Simulation summary

V8Ag (I4/mmm) | PET-MAD-S 1.6 (machine-learned potential) | volume: 13.8 Å³/atom
AgPd4Sn (F-43m), in the unit cell of AgCu4Sn | SevenNet-l3i5 (machine-learned potential) | bulk modulus: 388 GPa
TiW6Al (P4/mmm) | DFT (r2SCAN) | density: 15.51 g/cm³ | mean distance to the nearest neighbour: 2.729 Å | lattice constant a: 4.471 Å | lattice constant c: 6.310 Å | mean distance from the Ti site to its 8 nearest neighbours: 2.721 Å
CsBrF2 (R-3m), in the unit cell of CsClF2 | WC | electron effective mass: 1.35 m_e
U2Fe2Sn (P4/mbm) | DFT-LDA | density of states within about 0.2 eV of the Fermi level: 0.905 states/eV per atom
Rb2SnCl4I2 (I4/mmm) | DFT (r2SCAN) | lattice constant a: 7.678 Å | lattice constant c: 10.60 Å | density: 3.641 g/cm³ | mean distance to the nearest neighbour: 2.845 Å
Be2Si2P3As (C2) | GLLB-SC | calculated band gap: 1.76 eV
Rb2Ag2HfSe4 (C222), on the lattice of Rb2Ag2HfS4 | DFT (r2SCAN) | bulk modulus: 38 GPa
KAcFeH6 (P3m1) | mBEEF (remark: doubtful: it relaxed to a cell whose proportions differ from the given one's by over 8%) | electron effective mass: 1.34 m_e
PbCrF6 (R-3m), on the lattice of PbRhF6 | DFT (r2SCAN) | mean distance to the nearest neighbour: 1.948 Å | mean distance from the Cr site to its 6 nearest neighbours: 1.838 Å
Co12Cu3Pd (P-6m2) | TASK | density of states within about 0.4 eV of the Fermi level: 0.755 states/eV per atom | spin polarisation near the Fermi level: -68.88 % | largest spin moment on one atom: 1.877 μB
VInF3 (Pm-3m) | TASK | magnetic moment: 0.00 μB/atom